Calculated properties

| formula | space group | case | functional | remark | result |
|---|---|---|---|---|---|
| Co₂SnWO₇ | Cm | - | DFT-PBE | doubtful: the gap is so narrow that the bands may be inverted | hole effective mass (harmonic mean over directions) 4.572 m0 |
| ordered Sn₀.₅Si₀.₅O₂ | Cmmm | +1.5% shear strain between [010] and [100] | DFT-PBE | - | hole effective mass (harmonic mean over directions) 1.491 m0 |
| SbSI | Pnma | +3% shear strain between [010] and [100] | PBE+D3(BJ) | - | hole effective mass (harmonic mean over directions) 0.483 m0; E_strained − E_unstrained 0.889 meV/atom; stress in shear 0.332 GPa |
| Pb₂ZrSnO₆ | P4mm | - | DFT (r2SCAN) | - | hole effective mass (harmonic mean over directions) 0.705 m0 |
| fluorite-type BaCl₂ | - | - | DFT (r2SCAN) | - | hole effective mass (harmonic mean over directions) 1.266 m0 |
| MgSnTa2O8 | Amm2 | - | DFT (r2SCAN) | - | hole effective mass (harmonic mean over directions) 1.517 m0 |
| NaInF₄ | R3̄m | - | DFT-PBE | doubtful | hole effective mass (harmonic mean over directions) 4.934 m0 |
| YSc₂InN₄ | I4̄m2 | - | DFT-PBEsol | - | hole effective mass (harmonic mean over directions) 0.382 m0 |
| TaSbO5 | Cmcm | - | DFT (r2SCAN) | doubtful | hole effective mass (harmonic mean over directions) 1.570 m0 |
| quartz (SiO₂) | P3₂21 | at 6 GPa | DFT-PBEsol | doubtful | hole effective mass (harmonic mean over directions) 3.434 m0 |
| ordered Sn₀.₅Ge₀.₅O₂ | I4₁md | +3% biaxial strain in the (001) plane | revPBE+D3 | doubtful: the gap is so narrow that the bands may be inverted | hole effective mass (harmonic mean over directions) 1.546 m0 |
| B1 RbBr | - | -1% uniaxial strain along [001] | DFT (LDA) | - | hole effective mass (harmonic mean over directions) 1.234 m0 |
| Mg2Cd2SSeTe2 | Pmm2 | +1% biaxial strain in the (001) plane | DFT-PBEsol | - | hole effective mass (harmonic mean over directions) 0.295 m0 |
| Li₂PbGeS₄ | I4̄ | on the lattice of Li2PbGeSe4 | PBE+D3(BJ) | - | hole effective mass (harmonic mean over directions) 1.054 m0 |
| ordered Ge₀.₁₂₅Si₀.₈₇₅C | P3m1 | +1% uniaxial strain along [0001] | DFT-PBEsol | - | hole effective mass (harmonic mean over directions) 0.611 m0; E_strained − E_unstrained 1.665 meV/atom; uniaxial stress (+ tensile, − compressive) 5.122 GPa |
| PbZrO₃ | Amm2 | -2% biaxial strain in the (001) plane | DFT-PBE | - | hole effective mass (harmonic mean over directions) 0.600 m0; E_strained − E_unstrained 10.00 meV/atom; mean in-plane stress σ_∥ (positive = tensile) -5.225 GPa |